Calculated properties

With rev-vdW-DF2//r2SCAN+rVV10, we obtain for the reaction Zr(acac)3* + F* → Zr vacancy + ZrF(acac)3(g) at a top Zr atom (originally bonded to 6 F) on a-ZrF$_4$ (1.39 nm² cell) (remark: not checked against measurements; a state may be metastable; crowded by its periodic images; one site of one small amorphous model) an E$_{des}$(etch product) of 2.49 eV. Calculations on the aqueous equilibrium [Ce(H2O)8]³⁺ + C4H2O4²⁻ ⇌ [Ce(C4H2O4)(H2O)8]⁺ (ligand, in any protonation state: maleate) with ωB97M-V/C-PCM//B3LYP-D4 with no outer waters (remark: the same calculation in ωB97M-V/SMD missed its lab check) yield a log10 K$_{assoc}$ at T = 25 °C of 24.4. Calculations on the elementary step HCHO* → HCO* + H* on C$_2$H$_5$-covered Ru(0001) with 5.9 preadsorbed C$_2$H$_5$ per nm² (1.02 nm² cell) with RPBE//rev-vdW-DF2 (remark: any barrier to entering the layer is left out) yield an E$_{TS}$ − E(gas-phase reactant) of 0.43 eV. With B3LYP-D4/C-PCM, we obtain for the intermediate in the aqueous cleavage of the Si-O bond of Si(OH)3-OSi(NH2)3 (a cluster model of silicon oxynitride) by acid hydrolysis with H3O⁺ (3 further explicit waters, etchant at 1 mol/L, associative path; at this point: adduct) a r(Si–O_leaving) of 1.764 Å. Calculations on Ge-site Mg in α-quartz GeO$_2$ (charge +2, spin 2, about C1 symmetry, nucleus: Mg with 5 O at 2.00 to 2.24 Å, part of the defect, 3.42 Å from the atom with the most spin) with r2SCAN on HSE06 geometries (remark: a lower, rearranged state exists; the ground state is unsure) yield a ²⁵Mg NQCC of -12.4 MHz and a ∫(ρ↑ − ρ↓) dV over the atom's Voronoi cell of -0.010 electrons. With DFT-r2SCAN, we obtain for vacancy-mediated Rh diffusion in trigonal Ta$_2$N [No. 162] (on Ta's site, paired with a vacancy of Ta) a net Bader charge of the Rh atom in the transition state of -0.81 e, a μ(Rh) at the transition state of 0 Bohr magnetons, a saddle-point relaxation volume of -0.8 Å3, a d$_{min}$(Rh-N) at the TS of 2.26 Å and a d$_{min}$(Rh-Ta) at the TS of 2.56 Å. Calculations on an O atom (in a molecule with no bond to the surface; bonded to H and Si; accepting an H bond from O, donating an H bond to O) of intact adsorbed SiMe3(OH) on am-SiO$_2$ with a surface OH concentration of 4.1 per nm² (coverage 0.69 per nm²) with HSE06 ΔSCF on r2SCAN+rVV10 geometries (remark: its lab check passed, but had no case like this; one small patch, and a learned potential made the glass; the surface is metastable, as it has a lower form) yield an E$_B$(O 1s) (adsorbate-free surface E$_{vac}$ = 0, calibrated to one experimental line) of 537.75 eV and an O 1s core-level shift with respect to the substrate line of -0.42 eV. Calculations on an orthorhombic (Pca2_1) Hf$_{0.5}$Zr$_{0.5}$O$_2$(001) ferroelectric capacitor with Ta-terminated TaN(111) electrodes at zero bias (8 cation planes thick, ordered alloy, rock-salt TaN strained to fit the film, abrupt single-domain model, polarization counted from cubic fluorite, with 1/2 O removed and 1/2 F added for each outermost cation at its top interface, polarized toward the top interface, planes counted from the interface that the polarization points away from) with r2SCAN+rVV10 (remark: not checked against measurements; an electrode reconstructed) yield an average atoms-in-molecules (AIM) charge per cation in cation layer 7 of 2.66 e and an average atoms-in-molecules (AIM) charge per cation in cation layer 8 of 2.09 e. Calculations on Hf on La's site next to interstitial O in hexagonal La2O3 [P-3m1] (in its lowest form at each charge) with DFT-HSE06 (remark: the supercell may bias an open shell's anisotropy; not checked against measurements) yield a defect level E(+2/+1) − E$_v$, hydrostatic strain with ΔV/V₀ = -1.5% of 0.475 eV, a defect level E(+2/+1) − E$_v$, hydrostatic strain with ΔV/V₀ = +1.5% of 0.562 eV, a (+2/+1) charge transition level above the VBM at -2% biaxial strain in the (001) plane of 0.420 eV, a (+2/+1) charge transition level above the VBM at +2% biaxial strain in the (001) plane of 0.505 eV, a (+2/+1) charge transition level above the VBM at -1% strain under uniaxial stress along [100], most favorable defect orientation of 0.467 eV and a (+2/+1) charge transition level above the VBM at +1% strain under uniaxial stress along [100], most favorable defect orientation of 0.490 eV. Calculations on the etch reaction CuCl2(s) + PEt3(g) → CuCl2(PEt3)(g) of CuCl$_2$ (bulk) [C2/m] with RPBE//r2SCAN+rVV10 (remark: only r2SCAN+rVV10 has a lab check's verdict) yield a ΔE$_{rxn}$ per atom removed (overall reaction) of -0.88 eV. With binary-encounter-Bethe (BEB) theory on Hartree-Fock orbitals with an ωB97M-V threshold, we obtain for gaseous TeH(SiH3) (name: hydrido(silyl)tellurium) (remark: this method missed its lab check) a peak electron-impact TICS of 10.2 Å². Calculations on an ordered monolayer of the thiol C6H6S (R-SH → RS* + H*, R = phenyl, H* on a surface anion) on bare rutile SnO2(110) (4.66 molecules per nm², 2 per cell) with optB88-vdW on rev-vdW-DF2 geometries (remark: not checked against measurements; sensitive to the slab's thickness) yield a SAM formation energy per molecule vs the unfunctionalized surface and gas-phase precursor (negative if exothermic) of -1.71 eV. Calculations on the Al(C$_2$H$_5$)$_3$* → Al(C$_2$H$_5$)$_2$* + C$_2$H$_5$* step on Al-terminated RuAl(100) already holding 1.9 PF$_3$* per nm² (1.07 nm² cell) with harmonic transition-state theory on r2SCAN+rVV10//rev-vdW-DF2 (remark: the same calculation in rev-vdW-DF2 missed its lab check on clean surfaces' barriers; no saddle, and the path may rise further; may be too fast, as any rise to the separated fragments isn't counted) yield a log10(s$_r$) at 300 °C, with s$_r$ the reactive sticking coefficient without blocking by the layer of 0.0. With ωB97M-V/SMD//B3LYP-D4 with no outer waters, we obtain for the neutral complex [NiBr$_2$(H$_2$O)$_4$] in water (octahedral, triplet) a WBO(Ni–Br) of 0.28, a smallest Wiberg bond order among the Ni–OH2 bonds of 0.14 and a Ni–H₂O Wiberg bond order (highest value) of 0.16. With PBEsol ΔSCF on HSE06 geometries, we obtain for an N atom (bonded to 4 Ga at 1.94 to 2.06 Å; 2.3 Å from the defect's centre; 1.4 Å into the GaN from the interface at the Ga face (0001) of GaN) at interstitial H (charge -1; 2.7 Å into the GaN from the interface at the Ga face (0001) of GaN) in a stack of Al$_2$O$_3$-covered GaN(0001) (remark: atoms' shifts narrowly missed their lab check; one small model of the interface; the glass has partly ordered) a N 1s core-level shift relative to the same atom in the defect-free structure of -0.63 eV, a N 1s binding-energy shift excluding final-state screening, vs. the same atom with no defect of -0.58 eV and a final-state (screening) contribution to the N 1s binding energy shift relative to the same atom in the defect-free structure of -0.05 eV. Calculations on In-site Cr in tetragonal AlInP$_2$ [No. 115] with DD-RSH-CAM (remark: this method missed its lab check on levels) yield a spectral width of the emission at room temperature (e⁻ capture, initial q = 0) of 0.28 eV.